Calculated properties

The (0001) surface of BaMn3As3 (space group P63/m) (4.1 Å film) was studied in MACE-MPA-0 (machine-learned potential), where its surface energy equals 0.78 J/m2.